Computed values

Q: What does HSE06 give for the (001) surface of BaHfS3 [Pnma] (6.9 Å film) (remark: doubtful: the cells may differ in a second way, such as a distortion that only some of them made, so their differences needn't come from the stated change)?
A: The calculated VBM–CBM gap is 2.75 eV.